Calculated properties

| Compound | Space group | System | Functional | Remark | Result |
|---|---|---|---|---|---|
| Ru(0001) on top of tetragonal BaTiO3(110) | - | - | r²SCAN+rVV10 with HSE06 band edges | this method failed a lab check: a barrier's change between two metals on one substrate | Φ_Bn 0.0642 eV; Φ_Bp 3.22 eV |
| Ag2ZnSiS4(010) covered by NaF(100) | - | - | r²SCAN+rVV10 with HSE06 band edges | - | valence band offset of NaF with respect to Ag2ZnSiS4 -2.94 eV; conduction band offset of NaF with respect to Ag2ZnSiS4 2.92 eV |
| HfSeS on WS2 | - | - | r²SCAN+rVV10 with HSE06 band edges | - | conduction band offset of HfSeS with respect to WS2 -0.915 eV |
| TlSbTe2(10-14) covered by RbCl(100) | - | - | r²SCAN+rVV10 with HSE06 band edges | - | valence band offset of RbCl with respect to TlSbTe2 -3.48 eV; conduction band offset of RbCl with respect to TlSbTe2 2.70 eV |
| BaPd(010)/NaF(100) | - | - | r²SCAN+rVV10 | this method failed a lab check: work of separation | ideal work of separation 0.311 J/m² |
| Fm-3m BaS(100) on R-3 Y6WO12(11-20) | - | - | r²SCAN+rVV10 | - | ideal work of separation 0.947 J/m²; shortest nearest-neighbor distance across the interface 2.55 Å; interface dipole Δ 0.907 eV |
| K2Se(111) covered by LiBr(100) | - | - | r²SCAN+rVV10 with HSE06 band edges | - | valence band offset of LiBr with respect to K2Se -3.20 eV; conduction band offset of LiBr with respect to K2Se -0.0301 eV |
| TiO2(100) (P42/mnm)/KBrO3(11-20) | - | - | r²SCAN+rVV10 | - | ideal work of separation 0.564 J/m²; shortest nearest-neighbor distance across the interface 2.16 Å; interface dipole Δ 2.17 eV |
| Cu3Sn(100)/AlP(110) | - | - | r²SCAN+rVV10 | - | shortest nearest-neighbor distance across the interface 2.28 Å; interface dipole Δ 0.0917 eV |
| Ti2GaN MAX phase (10-12) surface | - | - | r2SCAN | - | E_vac − E_F 3.56 eV |
| IrO2(101)/Be(10-11), fit 3 | - | - | r²SCAN+rVV10 | - | ideal work of separation 4.75 J/m²; shortest nearest-neighbor distance across the interface 1.56 Å; contact potential difference Φ(IrO2) − Φ(Be) 0.210 eV |
| In0.0625Ga0.9375As0.5625Sb0.4375/In0.75Al0.25As0.9375Sb0.0625 on InP(001) | - | - | HSE06 + spin-orbit coupling | - | conduction band offset of In0.75Al0.25As0.9375Sb0.0625 with respect to In0.0625Ga0.9375As0.5625Sb0.4375 -0.215 eV; valence band offset of In0.0625Ga0.9375As0.5625Sb0.4375 with respect to In0.75Al0.25As0.9375Sb0.0625 0.326 eV; theoretical bandgap of In0.0625Ga0.9375As0.5625Sb0.4375 0.648 eV; theoretical bandgap of In0.75Al0.25As0.9375Sb0.0625 0.759 eV |
| CdSe(10-10)/C49-TiSi2 interface | - | - | r2SCAN | - | interfacial energy 0.550 J/m² |
| α-quartz SiO2 | P3221 | partner: Ag(001), face: (1 0 0) | r²SCAN+rVV10 | - | r2SCAN+rVV10 work of adhesion W_ad with Ag(001) 1.10 J/m²; wetting ratio W_ad/2γ with Ag(001) (r²SCAN+rVV10) 0.43; γ_int with Ag(001) (r²SCAN+rVV10) 2.70 J/m² |
| Ni2Si(001)/Na2Te(110) | - | - | r²SCAN+rVV10 | this method failed a lab check: work of separation | ideal work of separation 1.25 J/m² |
| SrCl2(110)/trigonal SiO2(01-11) | - | - | r²SCAN+rVV10 | - | shortest nearest-neighbor distance across the interface 2.09 Å |
| TiTa3W4 | Im-3m | - | r2SCAN | - | total magnetic moment per atom 0.00 μ_B/atom |
| R-3m RbTmO2(0001) on Fd-3m CoAl2O4(111) | - | - | r²SCAN+rVV10 | - | ideal work of separation 0.291 J/m²; shortest nearest-neighbor distance across the interface 2.90 Å; interface dipole Δ -3.13 eV |
| LiI(100)/PbZrO3(001) | - | - | r²SCAN+rVV10 | - | ideal work of separation 0.905 J/m²; shortest nearest-neighbor distance across the interface 2.01 Å; interface dipole Δ 1.30 eV |
| BaTe3(001) covered by BaSrTi2O6(110) [perovskite (100)] | - | - | r²SCAN+rVV10 with HSE06 band edges | - | valence band offset of BaSrTi2O6 with respect to BaTe3 0.218 eV; conduction band offset of BaSrTi2O6 with respect to BaTe3 2.14 eV |
| Zr6Re6AlSi5 | P-62m | - | r2SCAN | - | calculated density 10.44 g/cm³; E_compound − E_competing phases 33 meV/atom; cohesive energy per atom 6.66 eV/atom; DOS at the Fermi level 0.38 per eV per atom |
| SrO-ended SrTiO3(001) covered by Fe(110) | - | - | r²SCAN+rVV10 | - | equilibrium interfacial distance d_0 2.38 Å |
| Au(110)/PbBr2(001) | - | - | r²SCAN+rVV10 | this method failed a lab check: work of separation | ideal work of separation 0.658 J/m² |
| LaBi(100)/PbClF(001) | - | - | r²SCAN+rVV10 | - | shortest nearest-neighbor distance across the interface 3.09 Å; interface dipole Δ -0.381 eV |